Within TASK on r2SCAN+rVV10 geometries, a shorted MIM capacitor with a wurtzite Al0.67Sc0.33N(0001) dielectric and Pt(111) electrodes (8 cation planes thick, ordered alloy with zigzag chains of the rarer cation, fcc Pt strained to fit the film, abrupt single-domain model, with Ti in place of the metal of the electrode's first plane at its top interface, polarized away from the top interface) (remark: not checked against measurements; an electrode reconstructed) is found to have a shift in the top-interface electron SBH from the unmodified interface's of -1.63 eV.
a wurtzite-phase Al0.67Sc0.33N (0001) layer between two grounded Ti-terminated TiN (111) contacts (8 cation planes thick, ordered alloy with zigzag chains of the rarer cation, rock-salt TiN strained to fit the film, abrupt single-domain model, with Ru in place of the metal of the electrode's first plane at its top interface, polarized toward the top interface) was studied in r2SCAN+rVV10 (remark: not checked against measurements; the electrode is strained by up to 5.6%), where its shift in the top-interface electron SBH from the unmodified interface's equals -0.02 eV.